A carbon–germanium defect pair (C_N–Ge_Si) in β-Si3N4 (P63/m, hexagonal) (most stable geometry for each charge state) was studied in HSE (remark: the supercell may bias an open shell's anisotropy; not checked against measurements), where its lowest principal elastic dipole moment at charge 0 (positive sign: defect expands the lattice) equals 7.6 eV, its median of the three elastic dipole tensor eigenvalues for the defect with charge 0 (positive when the crystal tends to expand) equals 14.3 eV and its maximum eigenvalue of the elastic dipole tensor P_ij for q = 0 (positive = expansive) equals 15.7 eV.
Within HSE06 on r2SCAN geometries, a Ga atom (bonded to 4 O at 1.84 to 1.87 Å) in amorphous Ga2O3 (defect-free, quenched sample 7) (remark: such values missed their lab check; a learned potential made the glass) is found to have a ⁷¹Ga NMR quadrupolar coupling parameter C_Q of -11.4 MHz.
Within HSE, Si on As's site next to a vacancy of As in zinc-blende GaAs (F-43m) (charge -1, spin 1/2, about C1 symmetry, nucleus: Ga with 3 As at 2.51 to 2.65 Å and 1 Ga at 2.90 Å, 3.57 Å from the atom with the most spin) (remark: this charge is never the stable one; the isotropic part lacks core polarization) is found to have a ⁶⁹Ga isotropic hyperfine coupling of 252 MHz and a ⁶⁹Ga anisotropic hyperfine parameter b (A∥ = a + 2b) of 8.73 MHz.
an extra Ag atom in hydrogenated amorphous silicon carbonitride (SiCN:H) with 21% H (charge +1, Fermi level at mid-gap, mean over cells' lowest sites) was studied in HSE06 on r2SCAN geometries (remark: not checked against measurements; the glass is a bond-switching model; the guest binds to a flaw of the glass in some cells; the glass settled further in some cells), where its solution energy relative to an isolated Ag atom equals -0.94 eV.